Q: What does RPBE give for Zn at the coincidence interface of Rh(111) with β-Si3N4(0001) (one solute atom per 1.56 nm², matched at 25:3 surface cells, rotated by 30°, Si3N4 strained by 2% and 2%) (remark: the same calculation in r2SCAN missed its lab check; an idealized interface, with no sites tried inside the Si3N4)?
A: The solute-induced change in the work of separation per solute atom in the Rice-Wang model, solute on the Rh side after fracture (negative = embrittling) is 0.02 eV.

Task: estimate the r2SCAN+rVV10 result for the removal of one surface atom as SiBr3(g) on initially bare Si0.5Ge0.5(100), with buckled dimers (p(2×2)), after adsorbing 13.1 Br per nm² (A = 1.23 nm² per surface cell) (remark: not checked against measurements; a rebuilt layer, which a real surface needn't reach; an upper bound; one random arrangement of the alloy).
Answer: removal energy of the most easily removed site found, with surface species providing any ligands 2.49 eV